Within PET-OMat-S (machine-learned potential), the (100) surface plane of tungsten tantalum silicide WTaSi4 in Cmmm (9.2 Å thick) is found to have a surface energy σ of 1.98 J/m².
Within DFT-LDA, rock-salt magnesia(001) surface (8.5 Å thick) is found to have a surface energy σ of 1.30 J/m². Experiment gives it a surface energy of 1.2 J/m² ((001) face, extrapolated to 0 K).
Within PBE+D3, the (10-10) surface plane of magnesium cadmium oxide Mg2CdO3 in P-3m1 (5.4 Å thick) (remark: doubtful: it includes the strain energy of another functional's geometry) is found to have a surface energy σ of 2.37 J/m².
Within DFT-LDA, Sn3SeTe2(010) surface in C2/m (19.7 Å thick) is found to have a surface energy σ of 0.42 J/m².
Within DFT (PBEsol), the (001) surface of TaVO5 in P21/m (12.4 Å film) is found to have a surface energy σ of 0.66 J/m².
Within WC, mercuric telluride(10-10) surface in P3221 (13.7 Å thick) (remark: doubtful: it includes the strain energy of another functional's geometry) is found to have a surface energy σ of 0.34 J/m².
The (11-20) surface plane of zinc tin telluride ZnSnTe3 in R3m (6.3 Å thick) was studied in DFT (PBEsol), where its surface energy σ equals 0.35 J/m².
Within Stillinger-Weber (force field), the (11-20) surface of CdHgS2 in R3m (8.3 Å film) is found to have a surface energy σ of 0.79 J/m².
Within DFT (PBEsol), the (010) surface of FeTeS in Pmn21 (9.6 Å film) (remark: doubtful) is found to have a surface energy σ of 1.43 J/m².
intermetallic NbW(100) surface in Cmmm (6.4 Å thick) was studied in MACE-MPA-0 (machine-learned potential), where its surface energy σ equals 3.01 J/m².
Within DFT (PBE), HfSiC2(11-20) surface in R3m (5.0 Å thick) is found to have a surface energy σ of 1.71 J/m².
Within DFT (PBE), intermetallic AlCu(11-20) surface in R-3m (8.3 Å thick) is found to have a surface energy σ of 1.12 J/m².